Crystal  Space group  Case  Functional  Remark  Result
amorphous SiO2 surface with 4.1 OH groups per nm²  -  band of the O-H stretch of hydrogen-bonded OH bonded to Si (one mode per cell) at the reacting site before the step O-H* + O-HfCl3* → (O)2HfCl2* + HCl (earlier: HfCl4 binds at O-H and loses Cl as HCl), supercell cross-section 1.5 nm²  PBEsol  not checked against measurements; one small patch, and a learned potential made the glass  out-of-plane IR intensity per cell 37 km/mol
BF(a) + H(a) → HF(a) + B(a) on Mo(110)  -  -  harmonic transition-state theory on rev-vdW-DF2  this method missed its lab check on barriers; only an estimate, as no saddle converged  lg(kf/s⁻¹) at 200 °C, site-normalised, unit coverages -14.0; lg(kf/s⁻¹) at 300 °C, site-normalised, unit coverages -9.2; lg(kf/s⁻¹) at 400 °C, site-normalised, unit coverages -5.8; log10 kb (s⁻¹ per site, unit coverages) at 300 °C 8.1
pentatungsten trisilicide (W5Si3)  I4/mcm  antisite tungsten on the silicon sublattice (W_Si), 8-fold site with m.2m symmetry  r²SCAN + dilute-defect thermodynamics  not checked against measurements  apparent defect formation energy at 300 °C, stoichiometric composition 0.50 eV; apparent defect formation energy at 300 °C, 0.2 at.% excess Si 1.83 eV; apparent defect formation energy at 300 °C, 0.2 at.% excess W 0.00 eV
BCl3 adsorbed on silicon (100)-(2×1) with one NH2 and one H on every dimer, the NH2 groups lined up on the same side of the row  -  molecularly adsorbed at 0.85 per nm²  HSE06-D3//r²SCAN+rVV10  not checked against measurements  electronic adsorption energy ΔE_ads, exothermic negative -1.65 eV